At the r2SCAN+rVV10 level, the (011) facet of Tl4In2Se5 in Pna21, no. 33 (remark: perhaps lowered by a distortion) shows a surface energy of 0.33 J m-2.

According to DFT-r2SCAN, the (105) facet of Mn2Ir2Al in I4/mmm, no. 139 has a surface energy of 2.01 J m-2.

At the DFT-r2SCAN level, the (02-21) facet of V12Ni3Ga4N4S in R3, no. 146 (treated as non-magnetic) shows a surface energy of 2.39 J m-2.

According to DFT-r2SCAN, the (120) facet of CdZnS2 in Pna21, no. 33 has a surface energy of 0.45 J m-2.

At the DFT-r2SCAN level, the (10-1) facet of K8Pb2O7(O2) in P1, no. 1 shows a surface energy of 0.36 J m-2.

According to r2SCAN+rVV10, the (0001) facet of Pb2SbF in R-3m, no. 166 has a surface energy of 0.35 J m-2.

At the DFT-r2SCAN level, the (010) facet of Fe6CoRh5 in Immm, no. 71 shows a surface energy of 2.10 J m-2.

At the DFT-r2SCAN level, the (211) facet of Fe2NiGa4 in I4/mmm, no. 139 shows a surface energy of 1.55 J m-2.

At the DFT-r2SCAN level, the (001) surface of ZrTiO4 in C2/m shows a surface energy of 0.63 J m-2.

According to DFT-r2SCAN, the (110) facet of (H3O)LiSO4 in Pna21, no. 33 (remark: perhaps lowered by a distortion) has a surface energy of 0.29 J m-2.

At the DFT-r2SCAN level, the (102) facet of YCuS2 in P21/c, no. 14 shows a surface energy of 0.50 J m-2.

According to DFT-r2SCAN, the (201) surface of NaAlTe2 in C2/m (remark: perhaps lowered by a distortion) has a surface energy of 0.12 J m-2.

According to DFT-r2SCAN, the (001) facet of CsBO2 in I4/mcm, no. 140 has a surface energy of 0.24 J m-2.

At the DFT-r2SCAN level, the (311) surface of Y2CuTe4 in Fd-3m shows a surface energy of 0.45 J m-2.

At the DFT-r2SCAN level, the (100) facet of Mn2Rh4SnGe in P4/mmm, no. 123 shows a surface energy of 1.54 J m-2.

At the DFT-r2SCAN level, the (10-10) facet of Co6GaGe in P-6m2, no. 187 shows a surface energy of 1.34 J m-2.

According to DFT-r2SCAN, the (10-11) facet of Fe6NiIr3 in R3m, no. 160 has a surface energy of 2.44 J m-2.

At the DFT-r2SCAN level, the (11-2) surface of Nb2V4O9 in Cc (remark: may be polar) shows a surface energy of 1.47 J m-2.

According to DFT-r2SCAN, the (103) facet of MnNi2 in I4/mmm, no. 139 has a surface energy of 2.04 J m-2.

At the DFT-r2SCAN level, the (11-20) facet of MnCr2VTe6 in P-31c, no. 163 shows a surface energy of 0.56 J m-2.

According to r2SCAN+rVV10, the (210) facet of Cr4Pd in I4/m, no. 87 has a surface energy of 2.34 J m-2.

According to r2SCAN+rVV10, the (102) facet of CdIn2SnBi4 in I-42m, no. 121 has a surface energy of 0.45 J m-2.

According to DFT-r2SCAN, the (110) facet of A15 Nb3Ga has a surface energy of 2.19 J m-2.

According to DFT-r2SCAN, the (121) surface of YFe4Si2 in Pnnm has a surface energy of 1.97 J m-2.

At the DFT-r2SCAN level, the (100) facet of Ag2SeO3 in P21/c, no. 14 shows a surface energy of 0.31 J m-2.

At the DFT-r2SCAN level, the (001) facet of B27 TiSi shows a surface energy of 2.00 J m-2.

At the r2SCAN+rVV10 level, the (0001) facet of As2TeSe2 in R-3m, no. 166 shows a surface energy of 0.21 J m-2.

According to DFT-r2SCAN, the (110) facet of Hg3Cd4Te6I2 in Cm, no. 8 has a surface energy of 0.17 J m-2.

According to DFT-r2SCAN, the (100) surface of V2O5 in P21/c has a surface energy of 0.39 J m-2.

At the r2SCAN+rVV10 level, the (100) facet of SbBr in P21/m, no. 11 shows a surface energy of 0.16 J m-2.

At the DFT-r2SCAN level, the (010) facet of NaLi3Hg2O4 in Pm, no. 6 shows a surface energy of 0.45 J m-2.

At the DFT-PBEsol level, the (211) facet of NiPd2Cu in P4/mmm, no. 123 shows a surface energy of 2.03 J m-2.